First-principles data

Task: estimate the HSE06 result for interstitial O near the a-Al$_{2}$O$_{3}$/a-In$_{3}$GaZn$_{2}$O$_{8}$ interface (7.3 Å into the amorphous In$_{3}$GaZn$_{2}$O$_{8}$ layer from interface #2, charge-+2 geometry bonded to 1 In + 1 O + 1 Zn, charge--2 geometry bonded to 2 In + 2 Zn) (remark: one site in one model; a metastable level; the glass itself may hold the carrier; this method missed its lab check).
Answer: thermodynamic charge-state transition energy (0/-1) measured from the valence band top of amorphous In$_{3}$GaZn$_{2}$O$_{8}$ 2.05 eV, (0/-1) charge transition level below the CBM of amorphous In$_{3}$GaZn$_{2}$O$_{8}$ 0.22 eV, thermodynamic charge-state transition energy (0/-1) measured from the valence band top of amorphous Al$_{2}$O$_{3}$ 2.50 eV, (0/-1) charge transition level below the CBM of amorphous Al$_{2}$O$_{3}$ 2.93 eV, thermodynamic charge-state transition energy (-1/-2) measured from the valence band top of amorphous In$_{3}$GaZn$_{2}$O$_{8}$ 1.43 eV and (-1/-2) charge transition level below the CBM of amorphous In$_{3}$GaZn$_{2}$O$_{8}$ 0.83 eV

Task: estimate the TASK result for near-interface In_Hf in an a-HfO$_{2}$/a-In$_{3}$GaZn$_{2}$O$_{8}$ stack (0.7 Å from interface 2 in a-HfO$_{2}$, coordinated by 8 O) (remark: one site in one model; a metastable level in HSE06; the glass itself may hold the carrier; includes a wider rearrangement of the stack; involves a charge at which the stack's own anions bond to each other; the same calculation in HSE06 missed its lab check).
Answer: thermodynamic charge-state transition energy (+1/0) measured from the valence band top of amorphous In$_{3}$GaZn$_{2}$O$_{8}$ 0.12 eV